Simulation summary

Within ωB97M-V//ωB97X-D3(BJ), gaseous Fe(C4H6) (name: (butadiene)iron) (remark: spin-contaminated) is found to have a C 2p share of the orbital emptied by vertical ionization of 53 %, a Fe 4s share of the orbital emptied by vertical ionization of 38 %, a Fe 3d share of the orbital emptied by vertical ionization of 4 % and a root-mean-square radius of the orbital emptied by vertical ionization of 2.1 Å.

Within ωB97M-V//ωB97X-D3(BJ), gaseous In(C5Me5)Me (name: methyl(pentamethylcyclopentadienyl)indium) is found to have a C 2p share of the orbital emptied by vertical ionization of 42 %, a In 5s share of the orbital emptied by vertical ionization of 29 %, a In 5p share of the orbital emptied by vertical ionization of 18 % and a root-mean-square radius of the orbital emptied by vertical ionization of 2.3 Å.